First-principles data

| compound | space group | functional | result |
|---|---|---|---|
| Pb7SnTe8 | Fm-3m | r2SCAN meta-GGA | electronic contribution to the dielectric constant 25.48 |
| La₂ZrO₅ | Pnma | r2SCAN meta-GGA | electronic contribution to the dielectric constant 4.97; lowest Γ-point optical vibrational wavenumber 48 1/cm; highest Γ-point phonon frequency including LO–TO splitting 613 1/cm |